Within rev-vdW-DF2, Ir(acac)(CO) adsorbed on Al/Ir-terminated IrAl(110) (acac: acetylacetonate) is found to have a length of the Ir–O bond in the adsorbed state of 2.06 Å, a max. C-O bond length (adsorbate) of 1.41 Å and a max. Ir-C bond length (adsorbate) of 2.18 Å.
Within rev-vdW-DF2, Ir(acac)(CO)2 adsorbed on Si-terminated IrSi(011) (axes b < a < c) precovered with 6.4 Cl per nm² (1.57 nm² cell, acac: acetylacetonate) (remark: the surface itself rearranges; the layer rearranges into a higher form than its reference, and a lower one may exist) is found to have a length of the Ir–O bond in the adsorbed state of 2.31 Å and a max. Ir-C bond length (adsorbate) of 2.07 Å.